{"compound": "calcite CaCO3", "space_group": "R-3c", "system": "+2.25% biaxial strain in the (10-10) plane", "observed": "unstrained CaCO3 (R-3c): thermal conductivity 0.046 W/(cm K), or 4.6 W/(m K) (single crystal, in the basal plane, at 273 or 293 K); unstrained CaCO3 (calcite, R-3c): thermal conductivity 4.5 W/(m K) (298 K, orientation average from single-crystal values), thermal conductivity 5.526 W/(m K) (along c, 298 K)", "method": "DFT-r2SCAN", "lowest zone-center optical phonon frequency (negative if imaginary) [1/cm]": 98.22, "average κL at 300 K [W/(m·K)]": 3.104, "κL perpendicular to c at 300 K [W/(m·K)]": 3.106, "c-axis κ_lat at 300 K [W/(m·K)]": 3.099, "Tr(κL)/3 at 300 K with zero isotopic mass variance [W/(m·K)]": 3.121}
{"compound": "orthorhombic Mg2TiO4", "space_group": "Pbam", "method": "PET-MAD-S 1.6 (machine-learned potential)", "volume [Å³ per atom]": 10.2}
{"compound": "rhombohedral Ti3VCN3", "space_group": "R3m", "method": "DFT-PBEsol", "lowest zone-center optical phonon frequency (negative if imaginary) [1/cm]": 163.0, "ab-plane electron-phonon resistivity at 300 K [μΩ cm]": 39.02, "300 K lattice-scattering resistivity along c [μΩ cm]": 51.87, "λ": 0.957, "electron mean free path at 300 K [nm]": 2.835}
{"compound": "monoclinic La4SeS3Cl4", "space_group": "Pm", "method": "DFT-r2SCAN", "electron effective mass m* [mₑ]": 0.84}
{"compound": "trigonal Pt3Pd2Cu", "space_group": "P-3m1", "method": "HISS", "calculated band gap Eg [eV]": 0.00}
{"compound": "orthorhombic TaW2MoCo2", "space_group": "Fmm2", "method": "rVV10", "formation energy per atom [eV atom⁻¹]": -0.06}
{"compound": "NiPtAl2", "space_group": "P4/mmm", "system": "-1.6% uniaxial strain along [001]", "method": "DFT-HSE06", "DOS near EF (about ±0.2 eV) [states/eV per atom]": 0.311, "mean Fermi speed [10⁵ m/s]": 8.761, "ΔE vs. the undeformed cell [meV atom⁻¹]": 0.488, "σ_uniaxial (tensile > 0) [GPa]": 0.305}
{"compound": "orthorhombic RhAl3", "space_group": "Cmcm", "method": "DFT-r2SCAN", "volume [Å³ per atom]": 14.8}
{"compound": "CdZn2O3", "space_group": "P3m1", "method": "DFT-HSE06", "formation energy per atom [eV atom⁻¹]": -1.31}
{"compound": "tetragonal WNbCu3Al3", "space_group": "P4mm", "method": "DFT (LDA)", "calculated band gap Eg [eV]": 0.00}
{"compound": "YScAlN3", "space_group": "P3m1", "system": "+2.4% uniaxial strain along [1-100]", "method": "DFT-r2SCAN", "cell parameter a [angstrom]": 3.244, "cell parameter along the c axis [angstrom]": 7.742, "ρ_calc [g/cm³]": 4.858, "mean nearest-neighbour distance [angstrom]": 2.204, "smallest first-neighbour distance of nitrogen [angstrom]": 2.124, "distance from nitrogen to the furthest atom in its first coordination sphere [angstrom]": 2.381}
{"compound": "B1 InSe", "system": "+2.25% biaxial strain parallel to (001), zero out-of-plane strain", "method": "DFT-r2SCAN", "DOS near EF (about ±0.2 eV) [states/eV per atom]": 0.487, "mean Fermi speed [10⁵ m/s]": 8.256, "ΔE vs. the undeformed cell [meV atom⁻¹]": 9.309, "mean in-plane stress σ∥ (positive = tensile) [GPa]": 2.348}